Computed values

Formula & Symmetry & Theory & Result & measured \\
\hline
NaCd$_4$P$_3$ & R$\bar{3}$m & r2SCAN & unit cell dimension a 4.346 Å; c-axis length 33.45 Å; D$_{calc}$ 5.149 g/cm³; mean nearest-neighbor separation 2.655 Å; minimum atomic pair distance r$_{min}$ 2.547 Å & - \\
NpOS & P4/nmm & PBEsol & unit cell dimension a 3.742 Å; c-axis length 6.600 Å & a = 3.83, c = 6.65 Å (tetragonal) \\